DFT results

We ran r2SCAN+rVV10 on Gd5Bi3 (P63/mcm) and found that its Bi 6p electron count per atom (filled states) is 3.6 and its centre of gravity of the occupied Bi 6p states with respect to the Fermi energy is -3.05 eV.
When Zr4GaC2Sb (P-6m2) is calculated with DFT (r2SCAN), the centre of gravity of the occupied C 2p states with respect to the Fermi energy is -3.28 eV, the Sb 5s electron count per atom (filled states) is 1.6, the centre of gravity of the occupied Sb 5s states with respect to the Fermi energy is -10.02 eV, the Sb 5p electron count per atom (filled states) is 3.5 and the centre of gravity of the occupied Sb 5p states with respect to the Fermi energy is -3.62 eV.